Computed values

[DFT-r2SCAN] Mg8PtBi2 in C2/m: lightness in the CIE L*a*b* color space = 80, CIE 1976 a* coordinate = -2, b* (CIELAB color) = -4, C* = 5
[DFT-r2SCAN] Fe3Si in P63/mmc: lightness in the CIE L*a*b* color space = 80, CIE 1976 a* coordinate = -1, b* (CIELAB color) = 1, C* = 2